With r2SCAN meta-GGA, we obtain for H1 O8 P2 Rb1 Zn2 (space group P-1) a root mean square displacement (RMSD) of Rb along the crystallographic a axis at 298 K of 0.148 angstrom, a r.m.s. amplitude of vibration of rubidium parallel to the b axis at 298 K of 0.160 angstrom, a square root of the c-axis mean-square displacement (MSD) of Rb at 298 K of 0.129 angstrom, a root mean square displacement (RMSD) of Zn along the crystallographic a axis at 298 K of 0.117 angstrom, a r.m.s. amplitude of vibration of zinc parallel to the b axis at 298 K of 0.104 angstrom and a square root of the c-axis mean-square displacement (MSD) of Zn at 298 K of 0.114 angstrom.

Calculations on Ge1 O4 Pd1 (space group C2/m) with r2SCAN+rVV10 yield a root mean square displacement (RMSD) of Pd along the crystallographic a axis at 298 K of 0.082 angstrom, a r.m.s. amplitude of vibration of palladium parallel to the b axis at 298 K of 0.049 angstrom, a square root of the c-axis mean-square displacement (MSD) of Pd at 298 K of 0.048 angstrom, a root mean square displacement (RMSD) of Ge along the crystallographic a axis at 298 K of 0.094 angstrom, a r.m.s. amplitude of vibration of germanium parallel to the b axis at 298 K of 0.053 angstrom and a square root of the c-axis mean-square displacement (MSD) of Ge at 298 K of 0.053 angstrom.

With r2SCAN meta-GGA, we obtain for La1 O1 Se1 (space group Cmce) a root mean square displacement (RMSD) of La along the crystallographic a axis at 298 K of 0.080 angstrom, a r.m.s. amplitude of vibration of lanthanum parallel to the b axis at 298 K of 0.074 angstrom, a square root of the c-axis mean-square displacement (MSD) of La at 298 K of 0.075 angstrom, a root mean square displacement (RMSD) of O along the crystallographic a axis at 298 K of 0.096 angstrom, a r.m.s. amplitude of vibration of oxygen parallel to the b axis at 298 K of 0.085 angstrom and a square root of the c-axis mean-square displacement (MSD) of O at 298 K of 0.085 angstrom.

With r2SCAN meta-GGA, we obtain for Ba2 Cu1 F1 O2 (space group R-3m) a square root of the c-axis mean-square displacement (MSD) of F at 298 K of 0.141 angstrom and a r.m.s. amplitude of thermal vibration of F transverse to the c-axis at T = 298 K of 0.180 angstrom.